Calculated properties

## Rb4Au4SeS3 in Imm2
PET-OMAD-S (machine-learned potential) results
V/N: 30 Å^3/atom